Ti2GeSi3 (Pmm2)
functional: PBEsol
volume: 14.3 Å³/atom